DFT results

When a Ga atom (bonded to 5 O; 3.38 Å from the defect) at an O vacancy holding two H (charge 0; as two H on metals; the missing O was bonded to 1 In, 2 Ga and 1 Zn; nearest metals Ga at 2.0 Å, Ga at 2.2 Å, In at 2.3 Å, Zn at 2.8 Å and Ga at 3.4 Å) in amorphous In-Ga-Zn oxide (In:Ga:Zn = 2:3:1) is calculated with DFT-r2SCAN (remark: not checked against measurements; a learned potential made the glass; with the core hole its sign may differ), the initial-state Ga 1s binding-energy shift (relative to its element's mean in the defect-free film) is 0.02 eV and the initial-state Ga 1s binding-energy shift (relative to the same atom without the defect) is -0.18 eV.